Computed values

| compound | symmetry | system | theory | remark | N↑ − N↓ in the atom's Voronoi cell [electrons] |
|---|---|---|---|---|---|
| diamond cubic Si | Fd-3m | Ge on Si's site next to Zn on Si's site, charge 0, spin 1, about Cs symmetry, nucleus: Si with 4 Si at 2.36 to 2.37 Å, 6.68 Å from the atom with the most spin, mean of 2 alike | DD-PBE0 on HSE06 geometries | the ground state is unsure | 0.030 |
| 4H-SiC | - | B substituting for Si neighboring B substituting for C (BSi–BC), 4H polytype, charge -1, spin 1/2, on the hexagonal site of Si and the quasi-cubic site of C, about Cs symmetry, nucleus: Si with 4 C at 1.88 to 1.90 Å, 4.65 Å from the atom with the most spin, mean of 2 alike | r²SCAN on HSE06 geometries | - | 0.020 |